First-principles data

Calculations on migration of the F_O–Va_O pair in zircon (ZrSiO4) (path: the lowest for long-range travel, charge +1) with DD-r2SCAN (remark: not checked against measurements) yield a migration barrier of 4.44 eV.
With ωB97M-V/SMD//B3LYP-D4, we obtain for the oxidative reaction of H2O2 with the Si–H bond of the silicon model cluster SiH(SiH3)2–H in aqueous medium (1 M etchant, +2 explicit H2O, multi-step oxidation) (remark: this method missed its lab check) a gas-phase electronic part of the Gibbs energy barrier at 25 °C of 134.6 kJ/mol, a continuum solvation part of the Gibbs energy barrier at 25 °C of -30.3 kJ/mol, a zero-point part of the Gibbs energy barrier at 25 °C of -5.5 kJ/mol, a thermal enthalpy part of the Gibbs energy barrier at 25 °C of 3.3 kJ/mol and an entropic (-TΔS) part of the Gibbs energy barrier at 25 °C of 40.2 kJ/mol.
Calculations on IrSi (iridium monosilicide) in Pnma, No. 62 (isostructural with MnP, axes chosen so that b < a < c, pulled parallel to [100], only the axial stress nonzero) with r²SCAN yield a distance between the Ir-Ir neighbours that the load stretches most (at 5.6% tensile strain) of 2.982 Å, a distance between the Ir-Ir neighbours that the load stretches most (at 6.2% tensile strain) of 3.001 Å and a distance between the Ir-Ir neighbours that the load stretches most (at 7.5% tensile strain) of 3.040 Å.
Calculations on the metathesis reaction TaH2(CH3O)3 + AlH3 → TaH3(CH3O)2 + AlH2(CH3O) in the gas phase with transition-state theory with Eckart tunneling on PBE0-D3(BJ)//ωB97X-D3(BJ) (remark: not checked against measurements; in ωB97M-V at 300 °C it's limited by collisions, so only an upper bound; overstated, as the saddle lies below the reactants; the pair may be trapped as a complex) yield a log10 of the rate constant in cm³ molecule⁻¹ s⁻¹ (100 °C, high-pressure limit) of -9.6, a log10 of the rate constant in cm³ molecule⁻¹ s⁻¹ (200 °C, high-pressure limit) of -9.4, a log10 of the rate constant in cm³ molecule⁻¹ s⁻¹ (300 °C, high-pressure limit) of -9.4 and a log10 of the rate constant in cm³ molecule⁻¹ s⁻¹ (400 °C, high-pressure limit) of -9.3.
Calculations on the Se_N defect in Al7BN8 in Cm, No. 8 (ordered alloy, 2a site coordinated by 1 B and 3 Al at an average distance of 1.83 Å) with DD-RSH-CAM (remark: this charge state isn't settled) yield a distance from the Se atom to its nearest neighbour, B (charge +1) of 2.08 Å, a displacement of the Se atom from the lattice site (charge +1) of 0.07 Å, a distance from the Se atom to its nearest neighbour, B (charge -1) of 2.07 Å and a displacement of the Se atom from the lattice site (charge -1) of 0.02 Å.
Calculations on the aqueous cleavage of the Si-N bond of SiF3-N(SiH3)2 (a cluster model of silicon nitride) by F⁻ (2 further explicit waters, etchant at 1 mol/L, associative path) with r2SCAN-D4/SMD//B3LYP-D4 (remark: this method missed its lab check) yield a Gibbs energy of the product complex relative to the separated reactants (25 °C) of -73.0 kJ/mol.
With GGA-PBEsol, we obtain for the band of the Ru-C stretch of CH bonded to two C and Ru (mixed with the antisymmetric Ru-C stretch of C bonded to two C and three Ru; one mode per cell) at the reacting site after the step RuCp2 → C10H9Ru* + H* (RuCp2 dissociates at a C-H bond of a ring) on Ru(0001) with hcp-site O at one-quarter-monolayer coverage in a (2×2) arrangement (in-plane cell area of 1.0 nm²) (remark: such values missed their lab check in r2SCAN+rVV10; the product may have lower forms) a harmonic wavenumber of 464 cm-1.
With r2SCAN molecular dynamics, we obtain for the Sb recoil in Sb2Te3 (antimony telluride) (tetradymite, 6 Te neighbours, 140 atoms, 0 K, r2SCAN+rVV10 lattice, kick ~3° from a bond line, directed away from the bonded atom, 3° off the nearest bond, θ = 127° from c, impact parameter 0.2 Å at the Te atom 3.2 Å downstream) a greatest kinetic energy of any other atom (after a recoil of 6.91 eV) of 4.1 eV, a greatest kinetic energy of any other atom (after a recoil of 9.95 eV) of 6.4 eV, a greatest kinetic energy of any other atom (after a recoil of 11.9 eV) of 8.0 eV, a greatest kinetic energy of any other atom (after a recoil of 14.3 eV) of 9.9 eV, a greatest kinetic energy of any other atom (after a recoil of 17.2 eV) of 12.4 eV and a greatest kinetic energy of any other atom (after a recoil of 20.6 eV) of 15.2 eV.
With RPBE at r2SCAN's lattice, we obtain for B on Al's site next to Si on Al's site in wurtzite AlN in P63mc (charge -1, C1 symmetry) a bond length Si-N (the shortest at the defect) of 1.694 Å and a mean distance from B to 3 N neighbours (for the defect's B) of 1.655 Å.
Calculations on Mo(N(CH3)2)3 adsorbed on Mo/Si-terminated tetragonal MoSi2(110) with rev-vdW-DF2 yield a net Bader charge on the adsorbate of -0.42 e, a work function change on adsorption (one adsorbate per 1.61 nm²) of -0.81 eV and a highest harmonic wavenumber of the adsorbate of 3023 cm-1.
Calculations on the band of the up-and-down vibration of H bonded to three Mo (mixed with the in-plane vibration of H bonded to three Mo; one mode per cell) at the reacting site before the step Br* + H* → HBr (earlier: HBr dissociates at a bond to H) on clean Mo(110) (in-plane cell area of 1.1 nm²) with r2SCAN+rVV10 (remark: not checked against measurements) yield an infrared intensity (per cell, field normal to the surface) of 0.4 km/mol.
Calculations on a C atom (in C9H24N3Ti; bonded to 3 H and N; one of 3 alike) of the adsorbed product of the step O-H* + Ti(NEtMe)4 → O-Ti(NEtMe)3* + HNEtMe on hydroxylated anatase TiO2(001) surface (4.7 terminal OH/nm²) (coverage 0.78 × 10¹⁴ cm⁻²) with HSE06 ΔSCF on r2SCAN+rVV10 geometries (remark: not checked against measurements; the real surface's full reconstruction is left out; the product may have lower forms) yield a core-level C 1s binding-energy shift (relative to C bonded to 3 H and N in gaseous Ti(NEtMe)4, a mean over 4 such atoms) of -0.29 eV.
Calculations on interstitial O near the SiO2/4H-SiC interfaces on both polar faces (model 3) (1.0 Å into a-SiO2 from interface 1 (Si-face 4H-SiC(0001)/SiO2), coordinated by 2 Si in charge state 0, by 2 Si in charge state -2) with r²SCAN (remark: one site in one model; shallow levels aren't counted; the defect moves or rebonds away from this site) yield a stable charge across the gap of 4H-SiC of 0.00 e.
With r2SCAN+rVV10 with HSE06 band edges, we obtain for Mo on Pb's site in galena (PbS) in Fm-3m (in the growth that favours it most, with chemical potentials relative to the elements of -0.3 eV for Mo and 0 eV for Pb) (remark: not checked against measurements) a formation energy with Fermi level at valence band top (charge +4) of 0.64 eV, a formation energy with Fermi level at valence band top (charge +3) of 0.70 eV, a formation energy with Fermi level at valence band top (charge +2) of 0.79 eV, a formation energy with Fermi level at valence band top (charge +1) of 0.90 eV and a formation energy with Fermi level in mid gap of 1.31 eV.
Calculations on the (Al_Si + Pt_Si) complex in diamond cubic silicon (spin-polarized, total moment 0 μB at charge state +1 and 1 μB at charge state 0) with HISS (remark: such values missed their lab check) yield a vertical emission energy if radiative (electron capture at charge +1) of 0.83 eV, a vertical photoionization energy (electron release from charge 0) of 1.17 eV, a vertical emission energy if radiative (hole capture at charge 0) of 0.25 eV and a vertical photoionization energy (hole release from charge +1) of 0.59 eV.
Calculations on the (W_Hf + Y_Zr) complex in HfZrO4 (HZO) in Pc, No. 7 (polar orthorhombic phase, Hf and Zr in alternate (001) planes, charge -1, spin 1, about C1 symmetry, nucleus: Hf with 7 O at 2.03 to 2.26 Å, 3.48 Å from the atom with the most spin) with r2SCAN on HSE06 geometries yield a net spin on the atom (in its Voronoi cell) of 0.004 electrons.
Calculations on the etch step (*Ge)3GeBr + NH3(g) → (*Ge)3Ge(NH2) + HBr(g) (NH3 replacing Br) on (111) surface of germanium with one Br atop every top-layer Ge atom (surface area of 1.25 nm² per cell) with HSE06-D3(BJ)//r2SCAN+rVV10 (remark: not checked against measurements) yield an adsorption energy before reaction (negative if bound) of -0.15 eV.
With r2SCAN on HSE06 geometries, we obtain for the Rh_In defect in bixbyite indium oxide in Ia-3, No. 206 (charge +1, spin 1/2, on the In site with 6 O at a mean 2.18 Å, about Ci symmetry, nucleus: In with 6 O at 2.13 to 2.27 Å, 3.34 Å from the atom with the most spin, mean of 2 alike) (remark: the isotropic part lacks core polarization) an isotropic ¹¹⁵In hyperfine coupling a of -22.9 MHz and an axial ¹¹⁵In hyperfine coupling b (A∥ = a + 2b) of 0.44 MHz.
Calculations on Pd substituting for one Si atom at a depth of 2.6 Å in Si-terminated RhSi(011) (MnP structure) (unit cell with b < a < c) with rev-vdW-DF2 yield a height of Pd above the clean surface's top atoms of -2.28 Å, a displacement of Pd from the lattice site of 0.30 Å, a distance from Pd to the nearest Si of 2.49 Å, a distance from Pd to the nearest Rh of 2.62 Å, a Bader charge of Pd of -0.33 e and a largest displacement of a host atom of 0.55 Å.
With HSE06, we obtain for In_i migration in zircon-type hafnium silicate (path: the lowest for long-range travel along one line, charge +1) (remark: not checked against measurements) a migration barrier of 0.20 eV.
With r²SCAN, we obtain for Hf at an Ru site in a-Ru50Zr50 (average over sites) (remark: this method missed its lab check; a learned potential made the glass; some hops differ from the host atom's; only 2 sites gave a value; sites were chosen for an easy hop of the host's atom) an activation energy of the vacancy hop relative to Ru's own (barrier difference less binding) of 0.10 eV.
Calculations on the reaction N2(g) → N2* (addition to dangling bonds; one N atom bonds to each site) at two top atoms that face each other across a trough (bare Si and bare C) on otherwise H-terminated 4H-SiC(11-20) (A = 1.07 nm² per surface cell) with rev-vdW-DF2//r2SCAN+rVV10 (remark: not checked against measurements; one of the step's bonds has already formed) yield an adsorption energy before reaction (negative if bound) of -0.55 eV.
With r²SCAN, we obtain for the (F_N + Ge_Ga) complex in wurtzite gallium nitride in P6_3mc, No. 186 (ground-state structure at each charge state q) (remark: the pair may not be bound; not checked against measurements) a relaxation volume (charge +3, Fermi level at the valence band top) of 9.2 Å³, a relaxation volume (charge +3, Fermi level at the conduction band bottom) of 26.3 Å³, a slope of the formation energy with tensile biaxial strain in the (001) plane (charge +3, Fermi level at the valence band top) of -271 meV/%, a slope of the formation energy with tensile strain under uniaxial stress along [100] (charge +3, Fermi level at the valence band top, minimum over orientations) of -94 meV/% and a slope of the formation energy with tensile strain under uniaxial stress along [100] (charge +3, Fermi level at the valence band top, maximum over orientations) of -87 meV/%.
Calculations on the gas-phase ligand exchange SiH2ICH2CH3 + Zn(C2H5)2 → SiH2(CH2CH3)2 + Zn(C2H5)I with transition-state theory with Eckart tunneling on PBE0-D3(BJ)//ωB97X-D3(BJ) (remark: not checked against measurements) yield a log10 of the rate constant in cm³ molecule⁻¹ s⁻¹ (100 °C, high-pressure limit) of -26.4, a log10 of the rate constant in cm³ molecule⁻¹ s⁻¹ (200 °C, high-pressure limit) of -24.3, a log10 of the rate constant in cm³ molecule⁻¹ s⁻¹ (300 °C, high-pressure limit) of -22.8 and a log10 of the rate constant in cm³ molecule⁻¹ s⁻¹ (400 °C, high-pressure limit) of -21.8.